formula  symmetry  case  theory  remark  result
ZnNi3O4  R-3m  +1% biaxial strain in the (0001) plane  PBEsol  -  (0001) out-of-plane strain -1.195 %
Hg2Cu10Sb4S13  I-42m  +1% biaxial strain in the (001) plane  PBEsol  -  (001) out-of-plane strain -1.243 %
Ni2Pt2SiGe3  Pm  -  MACE-MPA-0 (machine-learned potential)  -  Hill shear modulus 51.19 GPa; VRH-averaged elastic modulus E 136.2 GPa; Voigt-Reuss-Hill Poisson ratio ν_VRH 0.331; v_L (polycrystal) 4.400 km s⁻¹; v_t (polycrystal) 2.213 km s⁻¹; Debye characteristic temperature from elastic data 299.8 K
AlGa5N3Sb3  Pm  +1% biaxial strain in the (010) plane  PBE  -  mean atomic volume 23.3 Å³/atom
C15 MgZn2  Fd-3m  -  PET-MAD-S 1.6 (machine-learned potential)  -  lowest q = 0 optical phonon frequency ν_opt (minus sign if imaginary) 75.25 cm-1
Pd2MnBa  P4/mmm  -  PBEsol  doubtful  mean nearest-neighbour distance 2.853 Å
MoZrP  P-62m  -  PBEsol  -  formation energy from the elements -1.09 eV atom⁻¹
In5GaSbBi5  Pmm2  -  PBE+D3(BJ)  -  formation energy from the elements 0.00 eV atom⁻¹